Computed values

With r2SCAN+U, we obtain for a neutral vacancy on the O sublattice (v_O) in tetragonal Li2GeVO5 (space group P4/nmm, tetragonal) a total magnetic moment difference (cell with one vacancy minus perfect cell) of 0.00 Bohr magnetons.